When BaTiO3 (P4mm) is measured, the electron mass is 6.5 m_e (n-type). We ran revTPSS on orthorhombic barium titanate and found that its electron effective mass is 0.63 m_0.

When CHBr3 (P63) (at 3 GPa) is calculated with GLLB-SC, the electron effective mass is 3.64 m_0.

When SiP2O6F2 (P-3, no. 147) (-1.5% biaxial strain parallel to (0001)) is calculated with HSE06+D3, the electron effective mass is 0.55 m_0.

We ran HSE06+D3(BJ) on C6H6INO (P21, no. 4) (remark: doubtful) and found that its electron effective mass is 4.03 m_0.